r2SCAN gives V₅Al (Cmmm, No. 65) a minimum optical phonon frequency ω_min at the Γ point (imaginary modes negative) of 151.4 cm-1.
SevenNet-l3i5+D3(BJ) (machine-learned potential) gives Ca₂OsO₆ (P3̄, No. 147) a Voigt–Reuss–Hill shear modulus of 23.94 GPa, a polycrystalline Young's modulus (Hill) of 64.85 GPa, an elastic stiffness constant C11 of 149.5 GPa, an elastic stiffness constant C12 of 66.14 GPa, an elastic stiffness constant C13 of 38.95 GPa and an elastic stiffness constant C33 of 102.5 GPa.
HSE06 gives ordered AlP₀.₅Sb₀.₅ (P3m1, No. 156) ((0001) plane strained biaxially by +2%) a calculated band gap of 0.8 eV.
r2SCAN+rVV10 predicts that NbMo₂CrO₆ (R3, No. 146) (remark: doubtful) has a net spin moment of 0.1 μB/atom.